compound, system, functional, remark, result
isolated Fe⁰–Kr⁰ atom pair, "lowest electronic state found, the interaction energy over the bare nuclei's repulsion", scalar-relativistic r2SCAN, not checked against measurements, V(r)/[Z₁Z₂e²/(4πε₀r)] at a separation of 0.6 Å 0.0382; V(r)/[Z₁Z₂e²/(4πε₀r)] at a separation of 0.7 Å 0.0262; V(r)/[Z₁Z₂e²/(4πε₀r)] at a separation of 0.8 Å 0.0179; V(r)/[Z₁Z₂e²/(4πε₀r)] at a separation of 0.9 Å 0.0120; V(r)/[Z₁Z₂e²/(4πε₀r)] at a separation of 1 Å 0.00838; V(r)/[Z₁Z₂e²/(4πε₀r)] at a separation of 1.1 Å 0.00587
isolated H⁰–Cu⁰ atom pair, "lowest electronic state found, the interaction energy over the bare nuclei's repulsion", scalar-relativistic r2SCAN, not checked against measurements, V(r)/[Z₁Z₂e²/(4πε₀r)] at a separation of 0.25 Å 0.238; V(r)/[Z₁Z₂e²/(4πε₀r)] at a separation of 0.3 Å 0.183; V(r)/[Z₁Z₂e²/(4πε₀r)] at a separation of 0.35 Å 0.141; V(r)/[Z₁Z₂e²/(4πε₀r)] at a separation of 0.4 Å 0.110; V(r)/[Z₁Z₂e²/(4πε₀r)] at a separation of 0.45 Å 0.0861; V(r)/[Z₁Z₂e²/(4πε₀r)] at a separation of 0.5 Å 0.0681
isolated Na⁰–Si⁰ atom pair, "lowest electronic state found, the interaction energy over the bare nuclei's repulsion", scalar-relativistic r2SCAN, not checked against measurements, V(r)/[Z₁Z₂e²/(4πε₀r)] at a separation of 1.4 Å 0.00602; V(r)/[Z₁Z₂e²/(4πε₀r)] at a separation of 1.5 Å 0.00467; V(r)/[Z₁Z₂e²/(4πε₀r)] at a separation of 1.6 Å 0.00351; V(r)/[Z₁Z₂e²/(4πε₀r)] at a separation of 1.8 Å 0.00157; V(r)/[Z₁Z₂e²/(4πε₀r)] at a separation of 2 Å 0.000120; V(r)/[Z₁Z₂e²/(4πε₀r)] at a separation of 2.2 Å -0.000868
isolated Zr⁰–Xe⁰ atom pair, "lowest electronic state found, the interaction energy over the bare nuclei's repulsion", scalar-relativistic r2SCAN, not checked against measurements; r2SCAN's free Zr atom has a configuration that isn't the lowest in CCSD(T), V(r)/[Z₁Z₂e²/(4πε₀r)] at a separation of 1.1 Å 0.00669; V(r)/[Z₁Z₂e²/(4πε₀r)] at a separation of 1.2 Å 0.00508; V(r)/[Z₁Z₂e²/(4πε₀r)] at a separation of 1.3 Å 0.00388; V(r)/[Z₁Z₂e²/(4πε₀r)] at a separation of 1.4 Å 0.00294; V(r)/[Z₁Z₂e²/(4πε₀r)] at a separation of 1.5 Å 0.00220; V(r)/[Z₁Z₂e²/(4πε₀r)] at a separation of 1.6 Å 0.00165